- Al$_{6}$N$_{2}$P$_{2}$SbAs (P1, No. 1): r²SCAN E$_{form}$ -0.7 eV/atom
- ErOF (P4/nmm): PBEsol unit cell dimension a 3.352 Å, cell parameter along the c axis 6.000 Å, crystal density 9.967 g cm⁻³, average nearest-neighbor distance 2.266 Å; vs measured: ErOF (phase not stated): density = 8.65 g/cm³
- Ge$_{5}$Si (P3m1, No. 156), [0001] axis strained uniaxially by +0.8%: r²SCAN calculated min. direct gap 0.634 eV
- VSb$_{2}$ (I4/mcm, No. 140): PBEsol+SOC calculated E$_{g}$ 0.0 eV
- Ge$_{11}$C (P3m1, No. 156): PBEsol Debye temperature (elastic) 352.3 K
- Ga3Al2PAs4 (R3m), -1.6% uniaxial strain along [11-20]: PBEsol volume 22 Å³/atom
- Ta$_{2}$MoGa (P4/mmm, No. 123): PBEsol wavenumber of the lowest-lying optical phonon at the Brillouin zone centre (negative if imaginary) 109.4 cm-1, phonon-limited in-plane resistivity ρ$_{ab}$ at 300 K 24.26 μΩ cm, phonon-limited resistivity along the c axis at 300 K 36.78 μΩ cm, EPC constant λ 0.512, electron mean free path at 300 K 4.393 nm
- BaAg2S2 (I4/mmm): PBEsol (remark: without LO-TO splitting) highest phonon wavenumber at q = 0 (without LO–TO splitting) 267 cm-1
- ordered In$_{0.5}$Ga$_{0.5}$N (P$\bar{4}$m2, No. 115), +2% biaxial strain in (100), no Poisson relaxation: r²SCAN energy relative to the unstrained structure 12.24 meV/atom, average in-plane stress (tensile positive) 7.248 GPa
- TiGeSi$_{2}$O$_{8}$ (Immm, No. 71), ε$_{biax}$ = +1.6% in the (001) plane: DSH calculated min. direct gap 4.926 eV
- ordered Mo$_{0.5}$W$_{1.5}$Ta (P$\bar{3}$m1, No. 164): r²SCAN+SOC near-Fermi-level density of states (DOS, window half-width ≈ 0.2 eV) 0.401 states/eV per atom
- Mn3Fe (Pm-3m): PBEsol volume 10 Å³/atom
- Rb$_{2}$SCl$_{4}$I$_{2}$ (I4/mmm, No. 139): r²SCAN (remark: doubtful) effective mass of electrons 0.18 m_e
- 6R-PbI$_{2}$ (R$\bar{3}$m, No. 166): rev-vdW-DF2 E$_{form}$ -0.9 eV/atom; vs measured: PbI2 (trigonal, P-3m1): formation enthalpy = -175.5 kJ/mol, or -0.6063 eV/atom (298 K)
- Mg$_{2}$Cd$_{2}$ZnS$_{5}$ (I$\bar{4}$m2, No. 119): r²SCAN effective mass of electrons 0.23 m_e
- HfTaGa (Fmmm, No. 69): r²SCAN E$_{form}$ -0.4 eV/atom
- BaAu$_{2}$Sn$_{2}$ (I4/mmm, No. 139): SOGGA (remark: without LO-TO splitting) highest phonon wavenumber at q = 0 (without LO–TO splitting) 147 cm-1
- HfSnS$_{4}$ (P3m1, No. 156), [1$\bar{1}$00] axis strained uniaxially by +1.5%: HSE06+D3 calculated min. direct gap 2.677 eV, energy relative to the unstrained structure 2.006 meV/atom, uniaxial stress (+ tensile, − compressive) 1.906 GPa
- MoPt4 (I4/m), -1% biaxial strain in the (001) plane: mBEEF volume 14 Å³/atom
- Hf$_{2}$N (P$\bar{3}$m1, No. 164): MACE-MPA-0 (machine-learned potential) volume 16 Å³/atom
- NbV$_{2}$Mo (F$\bar{4}$3m, No. 216): PET-OMAD-S (machine-learned potential) polycrystalline P-wave velocity 5.168 km s⁻¹, v$_{t}$ (polycrystal) 1.916 km s⁻¹, Debye temperature (elastic) 264.5 K
- ordered AlAs$_{0.75}$Sb$_{0.25}$ (Pmm2, No. 25), ε$_{biax}$ = -0.5% in the (001) plane: r²SCAN+rVV10 energy relative to the unstrained structure 0.439 meV/atom, average in-plane stress (tensile positive) -0.558 GPa
- LiSbSe$_{2}$ (R$\bar{3}$m, No. 166): SCAN0 calculated min. direct gap 1.722 eV
- In$_{2}$Al$_{2}$PSb$_{3}$ (P$\bar{4}$m2, No. 115): PET-OMAD-S (machine-learned potential) C$_{44}$ 33.96 GPa, VRH Poisson's ratio 0.277, estimated Vickers hardness (empirical correlation) 3.940 GPa, polycrystalline P-wave velocity 4.196 km s⁻¹, v$_{t}$ (polycrystal) 2.331 km s⁻¹, Debye temperature (elastic) 250.5 K